{"compound": "Y2O3 with an amorphous structure", "system": "reaction Y-O + H2 → Y-H + H-O of one molecule with one Y-O bond, lowest among the bonds of this kind examined", "method": "r2SCAN+rVV10", "remark": "barely checked against measurements; a learned potential made the glass; probably about 0.2 eV too low, to judge by coupled cluster on molecules; the search is unsure in glasses with a metal; the molecule may have easier ways to react", "E(TS) − E(free molecule) − E(empty glass) [eV]": 0.25}
{"compound": "V/Li co-substituted anatase TiO2 with 3 V and 1 Li on the Ti sublattice per 16 f.u.", "system": "most stable configuration found, fully relaxed cell, P1 symmetry", "method": "r2SCAN+rVV10", "remark": "not checked against measurements", "ECN of V": 4.4, "largest deviation of V from its ideal lattice site [Å]": 0.30, "average bond length dav of Li [Å]": 2.037, "smallest nearest-neighbor distance around Li [Å]": 1.945, "ECN of Li": 5.3, "largest deviation of Li from its ideal lattice site [Å]": 0.05}
{"compound": "Σ3 (111)[1-10] symmetric tilt CSL boundary in CsCl-type IrAl with Al substituted by Ta", "system": "areal solute density 1/0.62 nm⁻²", "method": "RPBE", "remark": "not checked against measurements; the fracture surfaces are metastable", "Rice-Wang change in work of separation per solute atom, solute left in its as-cleaved position (negative if embrittling) [eV]": 1.33}
{"compound": "bare (100) surface of TiN", "system": "ordered monolayer of the carboxylic acid C7HF5O2 (R-COOH → RCOO* + ½ H2, R = pentafluorophenyl), Γ = 3.74 molecules nm⁻², 2/cell", "method": "BEEF-vdW on rev-vdW-DF2 geometries", "remark": "not checked against measurements", "SAM formation energy per molecule vs the unfunctionalized surface and gas-phase precursor (negative if exothermic) [eV]": -2.58, "work function Φ of the uncoated substrate [eV]": 3.15}
{"compound": "amorphous Al2O3 with 7.2 OH groups/nm²", "system": "surface O atom (bonded to 3 Al; accepting an H bond from O; 2.9 Å below the adsorbate-free surface's top heavy atom) beside intact adsorbed octafluorocyclobutane, adsorption density 0.90 nm⁻²", "method": "PBEsol ΔSCF on r2SCAN+rVV10 geometries", "remark": "its lab check passed, but had no case like this; one small patch, and a learned potential made the glass; the surface is metastable, as it has a lower form; a bond of the surface opens", "O 1s core-level binding energy (CLBE, from the surface's pre-adsorption vacuum level, aligned to one measured peak) [eV]": 535.91, "O 1s binding energy shift relative to the substrate peak [eV]": -0.13}
{"compound": "NbP", "space_group": "I41md", "system": "free-standing (112) nanofilm (thickness 1.09 nm), 10 atomic layers thick, different top and bottom surfaces, ordered adsorption of O (3.4 atoms/nm²) on the Nb-terminated top only, conduction along [11-1] at 300 K", "method": "PBEsol on rescaled r2SCAN geometries", "remark": "not checked against measurements; for the clean film: functionals differ widely on its moments", "ballistic conductance relative to the clean film along the same crystal direction": 0.959}
{"compound": "α-cristobalite SiO2(101) surface with 4.9 single silanol groups/nm²", "system": "reaction O-BCl2* + N2H4 → O-BCl(NHNH2)* + HCl (co-reactant's ligand exchange; following O-H* + BCl3 → O-BCl2* + HCl; the grafted B is bonded to one O of the surface), 1.63 nm² supercell", "method": "HSE06-D3(BJ)//r2SCAN+rVV10", "remark": "the saddle covers only part of the step", "calculated band gap Eg of the thin slab with surface states at the transition-state geometry [eV]": 6.13}
{"compound": "reaction SiH2I2* → SiHI2* + H* on Si-terminated CoSi2(111) precovered with 2.7 Me-amd per nm²", "system": "1.49 nm² cell, Me-amd: N,N'-dimethylacetamidinate", "method": "harmonic transition-state theory on RPBE//rev-vdW-DF2", "remark": "the layer has a lower arrangement that the search missed; the barrier may be too low, as DFT didn't follow the whole path", "log10 of the reactive sticking coefficient at 300 °C, neglecting site blocking by the layer": -17.3}
{"compound": "a shorted capacitor of polar (Pca21) Hf0.5Zr0.5O2 (001) between Mo(110) electrodes", "system": "8 cation planes thick, ordered alloy, bcc Mo strained to fit the film, abrupt single-domain model, polarization counted from cubic fluorite, polarized from bottom to top, with one added O atom between cation planes 2 and 3 from the bottom, one per 79 Å², neutral cell, planes counted from the interface that the polarization points away from", "method": "r2SCAN+rVV10", "remark": "not checked against measurements", "Fermi-level density of states of cation layer 7 [per eV per cation]": 0.0087, "Fermi-level density of states of cation layer 8 [per eV per cation]": 0.17}
{"compound": "AlN", "system": "pair made of aluminum-site scandium and aluminum-site boron, charge -1, spin 1/2, about C1 symmetry, nucleus: Al with 4 N at 1.82 to 1.90 Å, 3.25 Å from the atom with the most spin", "method": "hybrid DFT (HSE06)", "quadrupole coupling constant CQ(²⁷Al) [MHz]": -4.54, "quadrupole asymmetry parameter": 0.57, "N↑ − N↓ in the atom's Voronoi cell [electrons]": 0.012, "s-orbital spin population in the atom's PAW sphere [electrons]": 0.006, "l = 1 component of the spin population in the atom's PAW sphere [electrons]": 0.005, "integrated d spin density inside the atomic PAW sphere [electrons]": 0.001}
{"compound": "3C-SiC", "space_group": "F-43m", "system": "interstitial sulfur (S_i) diffusion, path: the lowest for long-range travel, charge 0", "method": "hybrid DFT (HSE06)", "remark": "depends on the cell's size; not checked against measurements", "minimum eigenvalue of ΔPij = Pij(saddle) − ⟨Pij(ground state)⟩, averaged over orientations, P being the elastic dipole tensor (positive for expansion) [eV]": -15.0, "middle eigenvalue of ΔP = P_saddle − ⟨P_ground state⟩, with ⟨ ⟩ the average over orientations (positive for lattice expansion) [eV]": 8.2, "largest eigenvalue of ΔPij = Pij(saddle) − ⟨Pij(ground state)⟩ averaged over orientations (positive for lattice expansion) [eV]": 10.0}
{"compound": "acetic acid adsorbed on β-Si3N4(10-10) with 4.5 NH2 and 4.5 NH per nm²", "system": "molecularly adsorbed at 0.76 per nm²", "method": "RPBE-D3//r2SCAN+rVV10", "remark": "not checked against measurements", "ΔE_ads (negative means binding) [eV]": -0.88}
{"compound": "CF4 on hydroxylated monoclinic HfO2(001) with 7.6 bridging OH per nm²", "system": "molecularly adsorbed at 0.95 per nm²", "method": "HSE06-D3//r2SCAN+rVV10", "remark": "not checked against measurements", "ΔE_ads (negative means binding) [eV]": -0.22}
{"compound": "bare anatase TiO2(101)", "system": "reaction AlMe2* → AlMe* + Me* (further dissociation; following AlMe3 → AlMe2* + Me*; the grafted Al is bonded to two O of the surface), 1.16 nm² cell", "method": "r2SCAN+rVV10", "remark": "not checked against measurements", "Ea [eV]": 0.67, "energy barrier of the reverse step [eV]": 0.10}
{"compound": "amorphous InGaZnO4 with 6.9 OH/nm²", "system": "band of the rock of CH3 bonded to C (the 2nd highest in wavenumber of 3 such; one mode per cell) at the reacting site after the step O-AlMe(OiPr)* + H2O → O-Al(OH)(OiPr)* + CH4 (earlier: AlMe2(OiPr) monomer binds at O-H and loses Me as CH4), cell area 1.2 nm²", "method": "rev-vdW-DF2", "remark": "not checked against measurements; one small patch, and a learned potential made the glass; the product may have lower forms", "surface-normal component of the infrared intensity per cell [km/mol]": 18}
{"compound": "HfSiO4", "space_group": "I41/amd", "system": "pair made of oxygen-site nitrogen and oxygen-site fluorine, charge +1, spin 1/2, about Cs symmetry, nucleus: Si with 3 O at 1.62 to 1.63 Å and 1 N at 1.74 Å, 1.74 Å from the atom with the most spin", "method": "PBEsol on HSE06 geometries", "N↑ − N↓ in the atom's Voronoi cell [electrons]": 0.013}
{"compound": "Si(111) terminated with one F per outermost Si atom", "system": "etch step (*Si)SiF3 + Cl(g) → *Si• + SiClF3(g) (Cl• breaking the last Si-Si back bond; once the site has reacted with 2 F2), 1.15 nm² surface cell", "method": "r2SCAN+rVV10", "remark": "this method missed its lab check on barriers; an adsorbed atom starts beneath the surface; its electronic state is in doubt; semilocal DFT tends to lower or remove radicals' barriers", "reverse barrier height referenced to the adsorbed products [eV]": 3.18, "largest cumulative energy rise from any state to a later one on the reaction and desorption pathway [eV]": 0.40}
{"compound": "α-Ga2O3 (R-3c) with Ti/(Ti+Ga) = 6.25% (2.6×10²¹ cm⁻³)", "system": "periodic neutral dopants, r2SCAN lattice of the undoped material, dopant site symmetry 1, SOC not included", "method": "HSE06 on r2SCAN geometries", "remark": "not checked against measurements", "calculated band gap Eg of the undoped host [eV]": 4.616}
{"compound": "W replacing Hf near the interface of amorphous HfO2 on a single WSe2 layer", "system": "at a depth of 3.4 Å in amorphous HfO2 from interface 1, 6-fold coordinated by O", "method": "HISS", "remark": "one site in one model; the same calculation in HSE06 missed its lab check", "U_eff (q = +1) [eV]": 0.80, "U_eff (q = 0) [eV]": 1.11, "U_eff (q = -1) [eV]": 0.77}
{"compound": "bare Pnma-NiSi(010) (shortest cell edge along b)", "system": "F atom (bonded to Si; one of 2 alike) of intact adsorbed SiF2, adsorption density 0.89 nm⁻²", "method": "PBEsol ΔSCF on r2SCAN+rVV10 geometries", "remark": "its lab check passed, but had no case like this; the thin slab distorts; the surface is metastable, as it has a lower form; at best metastable, as a reacted form is lower", "F 1s binding energy (referenced to the Fermi level, calibrated to one measured line) [eV]": 685.60}
{"compound": "Si2N2O", "system": "lattice N atom given an initial recoil energy, sinoite, lattice axes ordered c < b < a, site with 3 bonds to Si, 200-atom cell, 0 K, primary knock-on directed roughly 3° off [-100], 76° from the nearest bond direction, line passing 0.2 Å from the N atom 3.9 Å ahead, single MD trajectory, recoil energy 18.8 eV", "method": "r2SCAN molecular dynamics", "number of surviving N vacancies": 1, "number of surviving O vacancies": 0.00, "number of surviving Si vacancies": 0.00, "residual misplaced atom count (interstitial, shifted or anti-site)": 3, "number of atoms that replaced another atom of the same element": 0.00, "final displacement of the primary knock-on atom [Å]": 2.6}
{"compound": "AlSb (space group F-43m) doped with Mg to 1.1×10²¹ cm⁻³ (6.25% substitution of Al)", "system": "periodic dopant array, charge state q = 0, cell fixed to the undoped r2SCAN+rVV10 lattice, no SOC", "method": "LAK on r2SCAN geometries", "remark": "the same calculation in HSE06 missed its lab check", "calculated dopant-induced band-gap change ΔEg between host-derived band edges [eV]": -0.022}
{"compound": "amorphous 1:1:2 indium-gallium-zinc oxide", "system": "O atom (bonded to 1 Ga and 3 Zn; 2.86 Å from the defect) at interstitial H (charge -1; as a hydroxyl; nearest metals Ga at 2.3 Å, Zn at 2.4 Å, In at 3.0 Å, Ga at 3.1 Å and In at 3.1 Å)", "method": "DFT (r2SCAN)", "remark": "not checked against measurements; a learned potential made the glass; it may ionize in a larger cell; metals trap two of the electrons, and in HSE06 such forms are almost never as stable as charge +1; without the cell's charged background, about 0.2 eV higher per unit of positive charge; with the core hole its sign may differ", "O 1s XPS binding energy shift (initial-state approximation) referenced to the mean of all O sites in the defect-free film [eV]": 0.57, "O 1s binding energy shift without final-state effects, relative to the same atom in the absence of the defect [eV]": -0.03}
{"compound": "Si on Ga's site with added H near the interface of Si3N4 on the polar faces of GaN", "system": "Si3N4/GaN interface 1, gallium-polar (0001) orientation of the GaN, 0.8 Å into the GaN", "method": "hybrid DFT (HSE06)", "remark": "one site in one model; its depth differs with its charge; not checked against measurements", "binding energy relative to an isolated H atom (positive if bound) with the Fermi level at the valence band maximum of GaN [eV]": 4.77, "energy cost of removing the bound H as a free atom with EF at mid-gap of GaN [eV]": 3.16}
{"compound": "gaseous CoCp(vtms)", "system": "name: (cyclopentadienyl)(vinyltrimethylsilane)cobalt", "method": "PBE0-D3(BJ)//ωB97X-D3(BJ)", "remark": "not checked against measurements", "vertical IP [eV]": 7.06, "E(neutral) − E(anion) with both at the neutral equilibrium geometry [eV]": 0.32, "electron affinity (adiabatic) [eV]": 0.77, "anion vertical electron detachment energy (VEDE) [eV]": 0.89}
{"compound": "amorphous In-Ga-O with In:Ga = 1:5", "system": "O atom (of a hydroxyl; neighbours Ga at 1.89 Å (which has 4 O), Ga at 2.00 Å (5 O); H at 0.967 Å; 0.97 Å from the defect) at interstitial H (charge +1; as a hydroxyl; nearest metals Ga at 2.5 Å, Ga at 2.5 Å, Ga at 2.7 Å, Ga at 2.8 Å and Ga at 3.1 Å), 1 eV broadening applied, energy calibrant: measured ZnO peak", "method": "LAK with a full core hole on r2SCAN geometries", "remark": "such values missed their lab check; a learned potential made the glass", "O K-edge onset energy (σ = 0.25 Mb) [eV]": 533.74, "O K-edge XAS centroid (528–548 eV) [eV]": 539.76, "location of the 1st of 4 maxima in the O K-edge absorption cross-section [eV]": 535.8, "energy of the 2nd of 4 peaks in the O K-edge XANES [eV]": 540.6, "O K-edge absorption peak energy (3rd of 4 peaks) [eV]": 543.2, "X-ray absorption peak energy Ep (O K edge, 4th of 4 peaks) [eV]": 546.0}
{"compound": "amorphous 1:2:1 indium-gallium-zinc oxide", "system": "O atom (bonded to 2 In and 1 Ga; 3.83 Å from the defect) at interstitial H (charge -1; as a hydroxyl; nearest metals Ga at 2.3 Å, Ga at 2.3 Å, Zn at 2.8 Å, Zn at 3.0 Å and In at 3.0 Å)", "method": "HSE06 on r2SCAN geometries", "remark": "such values missed their lab check; a learned potential made the glass; metals trap two of the electrons, and in HSE06 such forms are almost never as stable as charge +1; includes a lasting rearrangement of the glass", "¹⁷O quadrupolar coupling constant C_Q [MHz]": 3.89}
{"compound": "aqueous [Bi(C2H6NO)(C2H8NO)(H2O)4]³⁺", "system": "pentagonal bipyramidal, singlet, ligand bound by 1 alcohol O, 1 alcohol OH and 1 amine N, protonated at amine N and coordinated alcohol O; ligand, in any protonation state: ethanolamine", "method": "ωB97M-V/SMD//B3LYP-D4 with 12 explicit outer waters", "intrinsic atomic orbital charge summed over the explicit outer waters [e]": 0.45}
{"compound": "bilayer of BiTeBr (Br-Bi-Te from the bottom) on BiTeBr (Te-Bi-Br from the bottom) in AbC AcB stacking", "system": "atomic planes listed from the bottom, A/B/C for anions and a/b/c for cations", "method": "optB86b-vdW", "remark": "not checked against measurements; sensitive to the choice of valence shells", "interlayer distance between facing atomic planes [Å]": 2.951}
{"compound": "gaseous W(CO)2(PH3)", "system": "name: dicarbonyl(phosphine)tungsten", "method": "binary-encounter-Bethe (BEB) theory on G0W0 levels//ωB97X-D3(BJ)", "remark": "not checked against measurements", "electron-impact total ionization cross section (TICS) at 50 eV [Å²]": 18.9, "electron-impact total ionization cross section (TICS) at 70 eV [Å²]": 19.6, "electron-impact total ionization cross section (TICS) at 100 eV [Å²]": 18.8, "electron-impact total ionization cross section (TICS) at 200 eV [Å²]": 14.8, "electron-impact total ionization cross section (TICS) at 500 eV [Å²]": 8.67, "electron-impact total ionization cross section (TICS) at 1000 eV [Å²]": 5.25}
{"compound": "CH3CH(CH3)OH* → CH3C(CH3)OH* + H* on Mo(110) precovered with 1.7 C6H6/nm²", "system": "surface cell area 1.75 nm²", "method": "rev-vdW-DF2", "C-H bond length in the transition state (breaking bond) [Å]": 1.53, "imaginary frequency of the transition state (magnitude, rigid slab) [cm-1]": 1061, "net adsorbate charge at the transition state from Bader analysis [e]": -0.45, "zero-point energy contribution to the forward activation barrier [eV]": -0.20}
{"compound": "zircon (ZrSiO4)", "system": "oxygen vacancy, charge +1, spin 1/2, about Cs symmetry, nucleus: O with 1 Si at 1.61 Å and 2 Zr at 2.15 to 2.30 Å, 1.61 Å from the atom with the most spin, mean of 2 alike", "method": "DD-PBE0 on HSE06 geometries", "remark": "this charge is never the stable one", "isotropic ¹⁷O hyperfine constant A_iso [MHz]": -29.4, "¹⁷O dipolar hyperfine coupling T (A∥ = a_iso + 2T) [MHz]": -9.10, "electric quadrupole interaction constant eQV_zz/h of O-17 [MHz]": -3.08, "N↑ − N↓ in the atom's Voronoi cell [electrons]": 0.053}